{"formula": "hydroxylated bixbyite Y2O3(111) surface with 3.1 bridging OH groups per nm²", "case": "surface Y atom (bonded to 6 O, and to S of the adsorbate; 1.5 Å below the adsorbate-free surface's top heavy atom) beside reacted EtSH (split into C2H5S (on Y) and H (on O)), 0.52 nm⁻² coverage", "xc": "HSE06 ΔSCF on r2SCAN+rVV10 geometries", "remark": "its lab check passed, but had no case like this; its calibration, in a metal, may not carry over; other products may be lower; less sure for a transition metal in a compound", "E_B(Y 3d5/2) (adsorbate-free surface E_vac = 0, calibrated to one experimental line) [eV]": 160.67}